Formula & Symmetry & Case & Theory & Remark & Substitution energy [eV] \\
\hline
Sr2CaNAs & Imma & C substituting for As, 1 in 6 & PBEsol & - & 5.9 \\
Ti7VSi8 & Pmmm & Mn substituting for Ti (site 5 of 5), 1 in 14 & PBEsol & - & 0.9 \\
trigonal TiTa5Al2C4 & P3m1 & titanium-site magnesium (Mg_Ti), on 1 of 4 sublattice sites & HSE06 & - & 2.5 \\
triclinic Ag2W2O7 & P-1 & tungsten-site vanadium (5-fold site), on 1 of 8 sublattice sites & r²SCAN & doubtful & 0.8 \\
cubic W & Pm-3n & substitutional indium (In_W) (12-fold site), on 1 of 32 sublattice sites & r²SCAN & - & 1.9 \\
chalcopyrite ZnGeAs2 & - & zinc-site silicon (Si_Zn), on 1 of 16 sublattice sites & HSE06 & doubtful: it includes the strain energy of another functional's geometry & 2.4 \\
orthorhombic ZrPdSi & Pnma & palladium-site indium (In_Pd), on 1 of 8 sublattice sites & r²SCAN+rVV10 & doubtful: it includes the strain energy of another functional's geometry & 2.4 \\
A15 Nb3Pt & - & platinum-site molybdenum (Mo_Pt), on 1 of 8 sublattice sites & PET-OMat-S (machine-learned potential) & - & 1.7 \\
monoclinic LaCrOSe2 & C2/m & chromium-site platinum (Pt_Cr) (12-fold site), on 1 of 6 sublattice sites & PBEsol & - & 2.2 \\
tetragonal CaRhSi & P4/nmm & silicon-site nickel (Ni_Si), on 1 of 8 sublattice sites & optB86b-vdW & doubtful: it includes the strain energy of another functional's geometry & 1.8 \\
tetragonal NiAl2O4 & I4_1/amd & aluminum-site rhodium (Rh_Al), on 1 of 8 sublattice sites & LDA & doubtful: it includes the strain energy of another functional's geometry & 5.8 \\
trigonal Na3Bi & P-3c1 & bismuth-site silicon (Si_Bi), on 1 of 6 sublattice sites & r²SCAN & - & 2.7 \\
tetragonal Cd4AsSe2I & I-42m & selenium-site tellurium (Te_Se), on 1 of 8 sublattice sites & HSE06 & doubtful: it includes the strain energy of another functional's geometry & 0.3 \\
monoclinic LuVO4 & C2/c & lutetium-site palladium (Pd_Lu), on 1 of 4 sublattice sites & r²SCAN & - & 11.1 \\
tetragonal TiRh4Zn2Al & P4/mmm & titanium-site vanadium, on 1 of 4 sublattice sites & PBEsol & - & 1.3 \\
SrMg2Rh & R3m & Zn substituting for Mg (site 1 of 2), 1 in 16 & PBEsol & - & -0.3 \\
orthorhombic Hf5Ga2Sb & Fmmm & antimony-site tin (Sn_Sb), on 1 of 4 sublattice sites & r²SCAN+SOC & doubtful: it includes the strain energy of another functional's geometry & 0.6 \\
cubic MoCoGa & F-43m & cobalt-site manganese (Mn_Co), on 1 of 8 sublattice sites & TM & doubtful: it includes the strain energy of another functional's geometry & 1.0 \\
monoclinic YIrO4 & P2_1/c & oxygen-site sulfur (S_O) (site 1 of 4), on 1 of 32 sublattice sites & r²SCAN & - & 3.0 \\
tetragonal Sr2SnO4 & P4_2/ncm & oxygen-site sulfur (S_O) (site 2 of 3), on 1 of 16 sublattice sites & HSE06 & doubtful: it includes the strain energy of another functional's geometry & 3.7 \\
β1-Cu3Al & - & aluminum-site gallium (Ga_Al), on 1 of 8 sublattice sites & r²SCAN & - & 0.4 \\
trigonal SrMg2H6 & P-31m & magnesium-site gold (Au_Mg), on 1 of 6 sublattice sites & r²SCAN+D4 & doubtful: it includes the strain energy of another functional's geometry & 2.5 \\
tetragonal YRu2Ga2B & P4/mmm & ruthenium-site platinum (Pt_Ru), on 1 of 8 sublattice sites & LDA & doubtful: it includes the strain energy of another functional's geometry & -0.1 \\
monoclinic ordered Sn0.4Ge0.6S0.2Te0.8 & Cm & germanium-site lithium (Li_Ge) (6-fold site), on 1 of 9 sublattice sites & r²SCAN & - & -1.8 \\